tetragonal Ba2Cu4GeSb3 (P-4m2), neutral vacancy on the Cu sublattice (site 1 of 3), 30 atoms per supercell, pure elements as reference by PET-OMat-S (machine-learned potential) → formation energy 0.30 eV
Zr4Ru (I4/m), neutral Ru-on-Zr antisite, 25-atom cell, Ru-rich by DFT-HSE06 (remark: doubtful: it includes the strain energy of another functional's geometry) → formation energy -0.44 eV
hexagonal AlSn3Zr5 (P6_3/mcm), neutral Sn self-interstitial, 36 atoms per supercell, pure elements as reference by SG4 (remark: doubtful: it includes the strain energy of another functional's geometry) → formation energy 3.04 eV
tetragonal InNb2 (I4/mmm), neutral vacancy on the In sublattice, Nb-rich limit, 27-atom supercell by DFT-r2SCAN → formation energy 3.21 eV
monoclinic HfS3TeZr (P2/m), neutral Hf self-interstitial, 24 atoms per supercell, pure elements as reference by r²SCAN+D3(BJ) (remark: doubtful: it includes the strain energy of another functional's geometry) → formation energy -1.30 eV
tetragonal Au3La2RhZn4 (P-4m2), neutral vacancy on the Zn sublattice (site 1 of 3), 30 atoms per supercell, pure elements as reference by MACE-MPA-0 (machine-learned potential) (remark: doubtful: it relaxed to a cell whose proportions differ from the given one's by over 8%) → formation energy 0.82 eV
hexagonal Rh6Si4Y (P-6m2), neutral vacancy on the Si sublattice (9-fold site), 33 atoms per supercell, pure elements as reference by DFT-PBEsol → formation energy 4.67 eV
monoclinic Hg2O4S (P2/c), neutral vacancy on the S sublattice, 28 atoms per supercell, pure elements as reference by r²SCAN+D3(BJ) (remark: doubtful) → formation energy 9.10 eV
hexagonal Mo3Te8Ti (P-6m2), neutral vacancy on the Te sublattice (site 1 of 4), 36 atoms per supercell, pure elements as reference by mBEEF (remark: doubtful: it includes the strain energy of another functional's geometry) → formation energy 2.04 eV
trigonal AlBN2 (P3m1), neutral vacancy on the N sublattice (next to 1 B), 36 atoms per supercell, pure elements as reference by DFT (LDA) (remark: doubtful: it includes the strain energy of another functional's geometry) → formation energy 5.80 eV
Nb2Pt9Au (P4/mmm), neutral H interstitial, 24-atom cell, from the pure elements by DFT-HSE06 (remark: doubtful: it includes the strain energy of another functional's geometry) → formation energy 0.36 eV
tetragonal NiV8 (I4/mmm), neutral O interstitial, V-rich limit, 27-atom supercell by r²SCAN-L (remark: doubtful: it includes the strain energy of another functional's geometry) → formation energy -3.54 eV